aluminum nitride, boron-for-aluminum substitution paired with a silicon-for-aluminum substitution, charge 0, spin 1/2, about C1 symmetry, nucleus: Al with 4 N at 1.88 to 1.93 Å, 2.48 Å from the atom with the most spin by r²SCAN on HSE06 geometries → quadrupole coupling eQVzz/h of ²⁷Al -2.26 MHz, net spin on the atom (in its Voronoi cell) 0.063 electrons
Ru(0001)-(2×2) with 0.25 ML of O in hcp sites, C atom (bonded to 3 H and C; one of 3 alike) of intact adsorbed (3-aminopropyl)triethoxysilane, coverage 0.57 per nm² by r²SCAN ΔSCF on r²SCAN+rVV10 geometries (remark: its lab check passed, but had no case like this; the hole is probably overscreened in this small cell; a charge-transfer final state, so the main line may lie higher) → core-level C 1s binding energy (from the Fermi level, calibrated to one measured line) 286.09 eV
the gas-phase protolysis PtF6 + (CH3)2NNH2 → Pt(CH3N(CH3)NH)F5 + HF by ωB97X-D3(BJ) → reaction entropy at 298 K and 1 bar -10.5 J/(mol K), zero-point contribution to the reaction enthalpy -6.0 kJ/mol
polar orthorhombic (Pca21) Hf0.5Zr0.5O2 with Ce on 6.25% of the cation sites, (001) film at +3% biaxial strain, one quasi-random Hf15Zr15Ce2O64 cell, uniform polarization reversal with oxygen crossing the cation planes, through Pbcm by GGA-PBEsol (remark: not checked against measurements) → switching barrier 158.6 meV per formula unit, energy of the reversed state relative to the start, with the dopants left in place 0.1 meV per formula unit, spontaneous polarization (half the charge switched along c) 74.2 μC/cm²
gaseous InMe(NHMe), name: methyl(methylamido)indium by binary-encounter-Bethe (BEB) theory on G0W0 levels//ωB97X-D3(BJ) (remark: not checked against measurements) → total electron-impact ionization cross section at 50 eV 13.5 Å², total electron-impact ionization cross section at 70 eV 14.2 Å², total electron-impact ionization cross section at 100 eV 13.7 Å², total electron-impact ionization cross section at 200 eV 11.0 Å², total electron-impact ionization cross section at 500 eV 6.58 Å², total electron-impact ionization cross section at 1000 eV 4.03 Å²
amorphous In-Zn-O with In:Zn = 1:1, Zn atom (bonded to 4 O; 3.39 Å from the defect) at an O vacancy (charge +2; the missing O was bonded to 2 In and 2 Zn; nearest metals Zn at 2.1 Å, Zn at 2.2 Å, In at 2.3 Å, In at 2.8 Å and In at 3.3 Å) by r²SCAN (remark: such values missed their lab check; a learned potential made the glass) → quadrupole coupling C_Q of ⁶⁷Zn 17.1 MHz, field-gradient asymmetry η 0.28
titanium silicon carbide in P63/mmc, manganese-for-carbon substitution by PBEsol on r²SCAN geometries → magnetic moment of Mn 0 μB
Hf in place of one Si atom 0.4 Å below the Sc-terminated ScSi(010) surface, axes c < a < b by RPBE on rescaled rev-vdW-DF2 geometries (remark: the same calculation in rev-vdW-DF2 missed its lab check on pure metals; run without spin, though it may be magnetic) → substitution energy (Hf taken from solid Hf, Si returned to solid Si) 3.15 eV
reaction 1/2 [Cu(Me-amd)]2(g) + 1/4 O3(g) → Cu(s) + 3/4 HMe-amd(g) + 1/4 CH3NC(CH3)NCO(g) + 1/4 O2(g), HMe-amd: N,N'-dimethylacetamidine, Me-amd: N,N'-dimethylacetamidinate by optB88-vdW//rev-vdW-DF2 (remark: this method missed its lab check, putting depositions too far uphill) → electronic reaction energy -1.08 eV, reaction free energy with each gas at 1 bar (200 °C) -1.56 eV, reaction free energy with each gas at 1 bar (300 °C) -1.66 eV, reaction free energy with each gas at 1 bar (400 °C) -1.75 eV
amorphous phase of In-Ga-Zn-O with 5:1:6 cation stoichiometry, In atom (neighbours O at 2.12, 2.17, 2.20, 2.21 and 2.27 Å; H at 1.87 Å; nearest metal Zn at 2.92 Å; 1.87 Å from the defect) at interstitial H (charge -1; as H on metal; nearest metals In at 1.9 Å, In at 2.1 Å, Zn at 2.7 Å, Zn at 2.9 Å and In at 3.1 Å) by r²SCAN ΔSCF (remark: not checked against measurements; a learned potential made the glass; usually not the lowest form at this charge; without the cell's charged background, about 0.2 eV higher per unit of positive charge) → core-level In 3d binding-energy shift (relative to its element's mean in the defect-free film) -0.16 eV
amorphous phase of In-Ga-Zn-O with 3:2:1 cation stoichiometry, O atom (neighbours Ga at 1.85 Å (which has 4 O), Zn at 1.94 Å (4 O), In at 2.24 Å (5 O); 2.51 Å from the defect) at an O vacancy with one H 2.8 Å away (charge -1; as H on metal; the missing O was bonded to 4 In; the metals nearest to the vacant site are In at 1.7 Å, In at 2.0 Å, In at 2.2 Å, In at 2.4 Å and Ga at 3.4 Å) by r²SCAN (remark: such values missed their lab check; a learned potential made the glass; it may ionize in a larger cell; metals trap two of the electrons, and in HSE06 such forms are almost never as stable as charge +1) → quadrupole coupling C_Q of ¹⁷O 5.78 MHz, field-gradient asymmetry η 0.57
abstraction SiH(CH3)3(g) + Cl(g) → Si(CH3)3(g) + HCl(g) by ωB97M-V//ωB97X-D3(BJ) → reaction enthalpy at 298 K -31.5 kJ/mol, Gibbs energy of reaction at 100 °C and 1 bar -41.7 kJ/mol, Gibbs energy of reaction at 200 °C and 1 bar -44.4 kJ/mol, Gibbs energy of reaction at 300 °C and 1 bar -47.0 kJ/mol, Gibbs energy of reaction at 400 °C and 1 bar -49.5 kJ/mol
an extra Bi atom in amorphous TaB2, relaxed from the largest voids, mean over sites by RPBE on r²SCAN geometries (remark: not checked against measurements; a learned potential made the glass) → solution energy (against bulk Bi) 4.86 eV
ZrCp(NMe2)3 adsorbed on hydroxylated rutile SnO2(110), with 4.7 terminal OH and 4.7 bridging OH per nm², coverage 0.78 per nm², intact by HSE06-D3//r²SCAN+rVV10 (remark: not checked against measurements; the gap nearly closes, so it's sensitive to the cell and method; depends on the slab's thickness; at best metastable, as a reacted form is lower in r2SCAN+rVV10) → adsorption energy (negative if bound) -1.02 eV
aqueous ligand substitution [Ga(C2H8N2)2(H2O)2]³⁺ + C2H8N2 → [Ga(C2H8N2)3]³⁺ + 2 H2O, ligand, in any protonation state: ethylenediamine by r²SCAN-D4/SMD//B3LYP-D4 with no outer waters (remark: the same calculation in ωB97M-V/SMD missed its lab check; the method's mean absolute error on like measurements is 10.1 log units) → log10 of the binding constant at 25 °C 14.1
amorphous Ga-Zn oxide (Ga:Zn = 5:1), Ga atom (bonded to 5 O; 3.25 Å from the defect) at interstitial H (charge -1; as H on metal; nearest metals Ga at 1.6 Å, Zn at 2.2 Å, Zn at 2.8 Å, Ga at 2.9 Å and Ga at 3.0 Å) by HSE06 on r²SCAN geometries (remark: such values missed their lab check; a learned potential made the glass; usually not the lowest form at this charge) → quadrupole coupling C_Q of ⁷¹Ga 20.9 MHz
OH-terminated amorphous SiO2 (4.1 OH nm⁻²), V atom (in C3H7O2V; bonded to 2 O, and to 2 O of the surface) of the adsorbed product of the step O-H* + O-VO(OiPr)2* → (O)2VO(OiPr)* + iPrOH (earlier: VO(OiPr)3 binds at O-H and loses OiPr as iPrOH), coverage 0.69 per nm² by r²SCAN ΔSCF on r²SCAN+rVV10 geometries (remark: not checked against measurements; one small patch, and a learned potential made the glass; the surface is metastable, as it has a lower form; the product may have lower forms; less sure, as electrons probably drifted into a level that the hole pulls down; less sure for a transition metal in a compound) → core-level V 2p3/2 binding-energy shift (relative to V bonded to 4 O in gaseous VO(OiPr)3) 1.22 eV, final-state (screening) part of the V 2p3/2 shift (relative to V bonded to 4 O in gaseous VO(OiPr)3) -0.47 eV
4H-silicon carbide in P63mc, sulfur-for-carbon substitution paired with the silicon vacancy, 4H polytype, charge -1, spin 1/2, on the hexagonal site of C and the quasi-cubic site of Si, about C1 symmetry, nucleus: C with 4 Si at 1.88 to 1.90 Å, 2.9 Å from the atom with the most spin by HSE → isotropic ¹³C hyperfine coupling a 19.0 MHz, axial ¹³C hyperfine coupling b (A∥ = a + 2b) 4.23 MHz, net spin on the atom (in its Voronoi cell) 0.039 electrons, net s spin on the atom (in its PAW sphere) 0.003 electrons, net p spin on the atom (in its PAW sphere) 0.021 electrons
Sn migration along the Σ9 (221)[1-10] symmetrical tilt grain boundary in fcc Rh by RPBE (remark: the same calculation in r2SCAN missed its lab check) → segregation energy from its most stable site in bulk Rh (negative if bound) -0.24 eV
monoclinic hafnium oxide in P21/c, tin-for-hafnium substitution paired with the hydrogen interstitial, net spin 0 μB at charge -1 and 1 μB at charge -2, in a metastable form at charge -2 by DD-r²SCAN + one-dimensional multiphonon theory with HSE06 coupling (remark: one charge is never the lowest (negative U); the pair isn't bound at some charges; from an extrapolated curve; such values missed their lab check badly, and real capture can be far faster) → direct multiphonon capture cross-section at 300 K (electron capture at charge -1) 1.5e-16 cm²
gas-phase reaction Ti(OH)3I + H2O → Ti(OH)4 + HI by ωB97M-V//ωB97X-D3(BJ) (remark: this method missed its lab check on activation energies; the saddle lies below the separated products) → activation enthalpy at 298 K (from separated reactants, singlet path) 10.1 kJ/mol
the gas-phase ion-pair formation e⁻ + LaCp2(SiH3) → LaCp2⁺ + SiH3⁻ + e⁻ by r²SCAN-D4//ωB97X-D3(BJ) (remark: not checked against measurements) → thermochemical threshold energy at 0 K 5.82 eV
the gas-phase ligand exchange WH(CH3)5 + AlH3 → WH2(CH3)4 + AlH2(CH3) by r²SCAN-D4//ωB97X-D3(BJ) (remark: not checked against measurements) → reaction enthalpy at 298 K -54.0 kJ/mol
monoclinic gallium oxide, iron-for-gallium substitution paired with an indium-for-gallium substitution, charge +1, spin 2, on the Ga site with 6 O at a mean 2.00 Å and the Ga site with 6 O at a mean 2.00 Å, about C1 symmetry, nucleus: O with 1 Fe at 1.82 Å, 1 Ga at 1.89 Å and 1 In at 2.17 Å, 1.82 Å from the atom with the most spin by HSE (remark: the ground state is unsure) → net p spin on the atom (in its PAW sphere) 0.018 electrons
amorphous In-Ga-O with In:Ga = 1:2, O atom (bonded to 1 In and 2 Ga at 1.85 to 2.13 Å) (the 2nd highest in coupling of 3 such), defect-free, quenched sample 8 by r²SCAN with semicore states (remark: such values missed their lab check; a learned potential made the glass) → quadrupole coupling C_Q of ¹⁷O 5.97 MHz
cubic In2O3 (space group Ia-3) in which Pb replaces 3.12% of the In atoms (9.5×10²⁰ cm⁻³), periodic array of neutral dopants, site beside 6 O, at the undoped r2SCAN lattice, site symmetry 2, no spin-orbit coupling by r²SCAN (remark: not checked against measurements; another form is close in energy, and other methods may prefer it; its carriers are neither clearly free nor bound) → share of the conduction band edge on Pb 9.7 %, spin splitting of the conduction band edge (minority minus majority) 0.020 eV
AlTi2C in P63/mmc, diffusion of interstitial cadmium by r²SCAN (remark: not checked against measurements) → migration barrier (within the (001) plane) 0.19 eV, solution energy at the highest saddle (against bulk Cd) 1.74 eV
α-alumina, hafnium-for-aluminum substitution paired with a zirconium-for-aluminum substitution, charge +1, spin 1/2, about C3 symmetry, nucleus: O with 3 Al at 1.85 to 2.01 Å and 1 Hf at 2.00 Å, 4.04 Å from the atom with the most spin, mean of 3 alike by HSE → principal ¹⁷O hyperfine value (smallest in size) 0.52 MHz, principal ¹⁷O hyperfine value (middle in size) 0.71 MHz, principal ¹⁷O hyperfine value (largest in size) -4.13 MHz, core-polarization part of the isotropic ¹⁷O hyperfine coupling 0.77 MHz
P-4m2 phase of InAlP2 with carbon substituted for 6.25% of its indium atoms (6.8×10²⁰ dopants per cm³), ordered alloy, periodic array of neutral dopants, at the undoped r2SCAN lattice, site symmetry m, no spin-orbit coupling by TASK on r²SCAN geometries (remark: not checked against measurements; another form is close in energy, and other methods may prefer it) → energy of the conduction valley at 0.21 of the way from Γ to Z relative to the band edge (undoped host) 0.113 eV, energy of the conduction valley at R relative to the band edge (undoped host) 0.117 eV, change on doping in the energy of the conduction valley at R relative to the band edge -0.308 eV
the reaction AlClF2* → AlF2* + Cl* on Al-terminated D023-ZrAl3(110) by r²SCAN+rVV10//rev-vdW-DF2 (remark: this method puts whole depositions too far uphill) → reaction energy (each species adsorbed separately) 0.25 eV
H-covered Ge(111), neutral Al atom on Ge's site, 1.25 nm² cell by rev-vdW-DF2//r²SCAN+rVV10 (remark: r2SCAN+rVV10 missed its lab check) → segregation energy from the eighth atomic layer to the top atomic layer (negative if favourable) 0.09 eV, segregation energy from the eighth atomic layer to the second atomic layer (negative if favourable) 0.06 eV, segregation energy from the eighth atomic layer to the third atomic layer (negative if favourable) 0.02 eV, segregation energy from the eighth atomic layer to the fourth atomic layer (negative if favourable) 0.02 eV, segregation energy from the eighth atomic layer to the top atomic layer, with that site's H gone to the gas as ½ H2 (negative if favourable) 0.50 eV
amorphous Ga-Zn oxide (Ga:Zn = 2:1), Ga atom (with a share of the trapped electrons; neighbours O at 1.91, 1.95 and 2.05 Å; nearest metal Zn at 2.39 Å; 2.9 Å from the defect) at interstitial H (charge -1; as a hydroxyl; nearest metals Ga at 2.4 Å, Ga at 2.6 Å, Ga at 2.9 Å, Zn at 3.0 Å and Ga at 3.1 Å) by LAK ΔSCF on r²SCAN geometries (remark: not checked against measurements; a learned potential made the glass; metals trap two of the electrons; without the cell's charged background, about 0.2 eV higher per unit of positive charge) → core-level Ga 2p binding-energy shift (relative to its element's mean in the defect-free film) -0.53 eV